Crystal; Symmetry; Case; Functional; Remark; E_vac − E_CBM [eV]
Bi2Se3; Pnma; (100) surface, 5.8 Å film; PBE; -; 4.52
GeSb2S2Te2; R3m; sheet, 1 layer; rev-vdW-DF2; doubtful; 5.63